Simulation summary

With scalar-relativistic LDA, we obtain for the Ni–Sb pair (neutral atoms, isolated) (lowest electronic state found, head-on collision, by centre-of-mass energy) (remark: not checked against measurements) a distance of closest approach (at 1000 eV) of 0.621 Å and a distance of closest approach (at 3000 eV) of 0.449 Å.
With scalar-relativistic r²SCAN, we obtain for the C–Se pair (neutral atoms, isolated) (lowest electronic state found, head-on collision, by centre-of-mass energy) (remark: not checked against measurements) a distance of closest approach (at 1 eV) of 1.277 Å, a distance of closest approach (at 3 eV) of 1.241 Å, a distance of closest approach (at 10 eV) of 1.152 Å, a distance of closest approach (at 30 eV) of 1.009 Å, a distance of closest approach (at 100 eV) of 0.788 Å and a distance of closest approach (at 300 eV) of 0.566 Å.
With scalar-relativistic ωB97M-V, we obtain for the O–Ba pair (neutral atoms, isolated) (lowest electronic state found, head-on collision, by centre-of-mass energy) (remark: not checked against measurements) a distance of closest approach (at 1000 eV) of 0.477 Å and a distance of closest approach (at 3000 eV) of 0.3118 Å.
With scalar-relativistic ωB97M-V, we obtain for the Ti–La pair (neutral atoms, isolated) (lowest electronic state found, head-on collision, by centre-of-mass energy) (remark: not checked against measurements) a distance of closest approach (at 1000 eV) of 0.611 Å and a distance of closest approach (at 3000 eV) of 0.4338 Å.